DFT results

| Formula | Symmetry | Case | Functional | Remark | Result |
|---|---|---|---|---|---|
| VRu3 | - | (111) slab, about 9 Å thick, with nickel in place of the outermost ruthenium | MS-B86bl | - | DOS within ~0.2 eV of EF 1.107 states/eV per atom |
| NaP | - | (001) slab, about 10 Å thick, with lithium in place of the outermost sodium | HSEsol | - | theoretical E_gap 2.04 eV |
| SrIrZnGa | R3m | - | hybrid DFT (HSE06) | - | DOS within ~0.4 eV of EF 0.397 states/eV per atom |
| SrYAgSe3 | P21/m | neutral V_Sr, relative to the pure elements, supercell of 24 atoms | DFT (LDA) | doubtful: it includes the strain energy of another functional's geometry | formation enthalpy 5.82 eV |
| CrMo2CN2 | P-6m2 | (11-20) face, 7.0 Å slab | DFT (r2SCAN) | - | workfunction 4.45 eV |
| YCoAl5 | P4/mmm | - | OFR2 | doubtful: it includes the strain energy of another functional's geometry | formation energy per atom -0.49 eV atom⁻¹ |
| Ba2Ge2AsP3 | C2 | - | PBEsol+D3(BJ) | - | E_mix (ref. BaGeP2 and BaGeAs2, both I-42d) 1.315 meV/atom |
| AlNbO4 | P21212 | (0 1 0) face, 4.9 Å slab | DFT (r2SCAN) | - | surface energy γ 1.17 J/m² |
| TaPd9Ga2 | P4/mmm | neutral Pd_Ga, relative to the pure elements, supercell of 48 atoms | r2SCAN+SOC | doubtful: it includes the strain energy of another functional's geometry | formation enthalpy 2.05 eV |
| Nb5W | Cmmm | - | hybrid DFT (HSE06) | - | DOS within ~0.4 eV of EF 1.028 states/eV per atom |
| RhGaSb | F-43m | neutral Ga_Sb, relative to the pure elements, supercell of 24 atoms | OFR2 | doubtful: it includes the strain energy of another functional's geometry | formation enthalpy 0.21 eV |
| Cr2Ag2SbS6 | C2/m | - | DFT (r2SCAN) | - | formation energy per atom -0.60 eV atom⁻¹ |
| GeSc2Te4 | I-4m2 | (1 0 0) face, 8.7 Å slab | HSEsol | - | E_vac − E_CBM 3.94 eV |
| InGaWO6 | P-421m | (100) surface, 4.7 Å film | hybrid DFT (HSE06) | - | valence band maximum below the vacuum level 8.65 eV |
| Pt8Ga | I4/mmm | (1 1 0) face, 11.7 Å slab | DFT (r2SCAN) | - | workfunction 5.52 eV |
| TaNiGa | P-62m | (10-10) face, 16.3 Å slab | HISS | - | DOS within ~0.2 eV of EF 0.495 states/eV per atom |